First-principles data

* La2Sb in P4/nmm: r²SCAN+SOC density of states within about 0.2 eV of the Fermi energy 1.027 states/eV per atom
* WMo14Al in P4/mmm, neutral molybdenum vacancy (site 3 of 5), 32-atom cell: HISS density of states within about 0.4 eV of the Fermi energy 0.525 states/eV per atom
* WRh3 in P63/mmc, (10-11) surface, 6.4 Å film: r²SCAN surface energy γ 3.05 J/m^2
* CoNi7 in P-6m2, aluminum-on-nickel substitution (site 1 of 3), 1 in 21: HSE06 (remark: doubtful: it includes the strain energy of another functional's geometry) ΔE_sub -3.25 eV
* RbKAg2Te2 in P-3m1: SG4 electron effective mass 0.06 m₀
* Sr3Sc2Cu2O5Se2 in I4/mmm, sulfur-on-selenium substitution, 1 in 4: r²SCAN ΔE_sub -0.23 eV
* Sr3Al2Ge4 in C2/m, (110) surface, 15.8 Å film: r²SCAN+D3(BJ) surface energy γ 0.94 J/m^2
* Si5C in P2/m, antimony-on-silicon substitution (site 3 of 5), 1 in 20: vdW-DF2 density of states within about 0.4 eV of the Fermi energy 0.102 states/eV per atom